crystal	symmetry	system	functional	result
Ti2Cr3Si	P63/mmc	-	r2SCAN	hyperbolic window width ΔE 0.00 eV; C*_ab 5; L* 82.8; a* -2; CIELAB b* 4; minimum ħω_p over polarizations 3.64 eV
ThPd₄	No. 83	-	r2SCAN	K_0 152 GPa
Zr₂NiCu	No. 11	(111) face, spin-unpolarized	r2SCAN	E_vac − E_F 3.8 eV
Nb₃SbTe₃	No. 176	-	r²SCAN+rVV10	formation enthalpy -0.5 eV per atom